Computed values

According to TASK on r2SCAN geometries, InGaZnO4 (R3m) with Re on 11.1% of the Ga sites (1.4×10²¹ cm⁻³) (crystal with Ga and Zn in separate layers, periodic array of neutral dopants, at the undoped r2SCAN lattice, site symmetry m, no spin-orbit coupling) (remark: not checked against measurements; another form is close in energy, and other methods may prefer it) has a computed centroid of the majority-spin Re d-derived in-gap level, measured from the valence band maximum of 1.34 eV, a computed minimum energy of the spin-majority Re d level in the band gap, measured from the valence band maximum of 1.09 eV, a computed top of the majority-spin Re d impurity band in the band gap, measured from the valence band maximum of 1.57 eV, a filling fraction of the majority-spin Re d state in the bandgap of 100 % and a fraction on Re of the majority-spin Re d level in the gap of 64 %.